Computed values

a-InGaZnO4 at a low density of 5.24 g/cm³, H atom (of a hydroxyl; nearest O at 0.997 and 1.76 Å; its O has Ga at 1.86 Å (which has 4 O), Ga at 1.93 Å (4 O)) at interstitial H (charge +1; as a hydroxyl; nearest metals Ga at 2.4 Å, Ga at 2.5 Å, Zn at 2.9 Å, Zn at 3.1 Å and Ga at 3.2 Å) by r2SCAN meta-GGA (remark: such values missed their lab check, which had only other elements; a learned potential made the glass) → NQCC C_Q for ²H 0.202 MHz, η_Q 0.13